{"compound": "rhombohedral perovskite LaAlO3", "system": "Rh_{La} center", "method": "HSE06 hybrid DFT", "nearest-neighbour distance d_NN of Rh (neighbour: O), charge -1 [Å]": 2.11, "Rh displacement from the ideal lattice site, charge state -1 [Å]": 0.88, "nearest-neighbour distance d_NN of Rh (neighbour: O), charge -2 [Å]": 2.31, "Rh displacement from the ideal lattice site, charge state -2 [Å]": 0.56, "nearest-neighbour distance d_NN of Rh (neighbour: O), charge -3 [Å]": 2.42, "Rh displacement from the ideal lattice site, charge state -3 [Å]": 0.49}
{"compound": "B-Nb2O5", "space_group": "C2/c", "system": "Rh on Nb's site", "method": "r2SCAN meta-GGA", "remark": "this charge state isn't settled", "nearest-neighbour distance d_NN of Rh (neighbour: O), charge +4 [Å]": 1.76, "Rh displacement from the ideal lattice site, charge state +4 [Å]": 0.63}